Simulation summary

Pt₇PdW₂Mo₂ (space group Pmm2) (ε_biax = -0.75% in the (001) plane) was studied in DFT-PBEsol, where its DOS near EF (about ±0.4 eV) equals 0.544 states/eV per atom, its E_strained − E_unstrained equals 3.352 meV per atom and its average in-plane stress (tensile positive) equals -4.810 GPa.

AlMo₄Ti (space group C2/m) (uniaxially strained by +1.5% along [001]) was studied in BEEF-vdW, where its DOS near EF (about ±0.2 eV) equals 0.841 states/eV per atom.